Computed values

YRhPt (Imma), neutral vacancy on the platinum sublattice, 36 atoms per supercell by r2SCAN+SOC => average DOS within approximately ±0.4 eV of the Fermi level 0.698 states/eV per atom
InGa<sub>7</sub>P<sub>5</sub>As<sub>3</sub> (Pm), carbon atom occupying a phosphorus lattice site (site 1 of 5), substituted fraction x = 1/10 by HSE06 => theoretical maximum gap around the Fermi energy 1.355 eV, theoretical E<sub>gap</sub> (HOMO-LUMO) 0.000 eV
Sr3As2 (P-3m1) by r2SCAN (remark: doubtful: it relaxed to a cell whose proportions differ from the given one's by over 8%) => E<sub>form</sub> -1.33 eV atom⁻¹ [lab value: Sr3As2 (phase not stated): formation enthalpy -1.278 eV/atom (298 K)]
YZnGa<sub>2</sub> (P4/mmm), neutral zinc-on-gallium antisite, supercell size: 32 atoms, reference: pure elements by r2SCAN+rVV10 => formation energy 0.45 eV